Calculated properties

formula  system  method  remark  result
missing O atom with 2 H atoms added, near the boundary of amorphous Al2O3 on amorphous SiO2  1.7 Å from interface 1 on the amorphous SiO2 side  r²SCAN  one site in one model; the passivant doesn't stay bonded at the defect; includes a wider rearrangement of the stack; an unsure charge correction; the same calculation in HSE06 missed its lab check  transition level above valence band of amorphous Al2O3 (+4/+2) 0.69 eV
V_As defect in the vicinity of the interface between Al2O3 and the Ga-terminated (001) surface of GaAs  distance into GaAs from interface 1 of 4.7 Å, interface 1 being the upper (001) face of GaAs with cation termination, against Al2O3, neighbours 4 Ga  HSE  one site in one model; a metastable level; the defect moves or rebonds away from this site; this method missed its lab check  transition level above valence band of amorphous Al2O3 (-2/-3) 3.45 eV; transition level below conduction band of amorphous Al2O3 (-2/-3) 1.99 eV